First-principles data

RPBE predicts that SmCu6In6 (Immm) has an adsorption energy of HCOO by RPBE of -1.98 eV.